Calculated properties

crystal	symmetry	case	theory	nearest-neighbour Re–As distance, charge state -1 [angstrom]	Re off-site displacement, q = -1 [angstrom]
ordered In0.25Al0.75As	P-43m	Re_In center, atomically ordered alloy	hybrid DFT (HSE06)	2.54	0.01